DFT results

| Crystal | System | Theory | Remark | Result |
|---|---|---|---|---|
| interstitial S in the Ir(111) subsurface | S: 1.7 at./nm², strongest-binding site 2.15–4.3 Å deep | r²SCAN+rVV10 on rescaled rev-vdW-DF2 geometries | the same calculation in rev-vdW-DF2 missed its lab check on pure metals; a host atom moved far off its site | reaction energy for H$_2$S(g) → S(absorbed) + H$_2$(g) (negative if exothermic) 4.53 eV; ΔE relative to on-surface S 6.96 eV |
| 4-atom iridium cluster on the (100) surface of copper | lowest-energy structure found, unreacted with the surface | GGA-PBEsol | the same calculation in r2SCAN+rVV10 missed its lab check; a larger cell may hold a lower, longer shape; rests on an intact structure that is metastable against reacting with the surface | detachment energy of one atom to an isolated adatom 1.47 eV |